Task: estimate the r2SCAN result for ScAgW2O8 (I-4m2) (P = 7.5 GPa).
Answer: calculated band-gap energy 1.5 eV